Simulation summary

| crystal | symmetry | case | method | remark | net spin moment of the cell [μB] | largest spin moment on one atom [μB] |
|---|---|---|---|---|---|---|
| YH6Cu3O6Cl3 | P-3m1 | point defect Se_Cl (14-fold site), substituted fraction x = 1/6 | optPBE-vdW | not the ground state | 5 | 0.599 |
| Rb2VF4 | I4/mmm | neutral Rb vacancy, 28-atom cell | r2SCAN+rVV10 | doubtful | 0.114 | 2.225 |
| magnesium molybdate (MgMoO4) | Cmcm | point defect N_O (3-fold site), substituted fraction x = 1/24 | DFT-r2SCAN | - | 1 | 0.644 |
| Cs2PtCl2Br2 | Pmm2 | neutral Pt-on-Br antisite, 28-atom cell | DFT-PBEsol | - | 1 | 0.554 |